## α-quartz GeO2, pair made of F at the O position and Si at the Ge position
HSE06 results
remark: shallow levels aren't counted
maximum stable charge: 1 e